Calculated properties

With r²SCAN+rVV10, we obtain for an O atom (bonded to C and Si, and to Ir of the surface) of intact adsorbed SiMe3(OMe) on pristine Ir(111) (surface concentration Γ = 0.98 nm⁻²) a length of the O–C bond of 1.43 angstrom, a length of the O–Si bond of 1.70 angstrom, a r(O_ads–Ir_surf) of 2.38 angstrom and a perpendicular height above the outermost heavy atom of the adsorbate-free substrate of 2.4 angstrom.
With LAK + defect scattering theory, we obtain for Ta at a substitutional site (Ta_Au) in cubic gold (Au) (Fm-3m, no. 225) a Δρ_0/c in the dilute limit of 14.5 μΩ cm per at.%.
Calculations on a Zn atom (bonded to 4 O; 2.54 Å from the defect) at an O vacancy holding two H (charge 0; as two H on metals; the missing O was bonded to 1 Ga and 3 Zn; nearest metals Zn at 1.7 Å, Zn at 1.9 Å, Zn at 2.5 Å, Ga at 3.1 Å and In at 3.4 Å) in amorphous InGaZnO4 with r2SCAN (remark: such values missed their lab check; a learned potential made the glass) yield a ⁶⁷Zn NMR quadrupolar coupling parameter C_Q of 25.0 MHz and a quadrupole asymmetry parameter η of 0.83.
With B2GP-PLYP-D3(BJ)//ωB97X-D3(BJ), we obtain for the gas-phase dissociative ionization e⁻ + CH3C≡CH → CH2C≡CH + H⁺ + 2 e⁻ (parent molecule: propyne) (remark: this method's mean absolute error is over its lab check's limit) a thermochemical onset at 0 K of 17.39 eV.